Crystal  Space group  Case  Theory  Electron affinity [eV]
K2CdCl4  C2/m  (100) surface, 22.9 Å film  optB88-vdW  2.70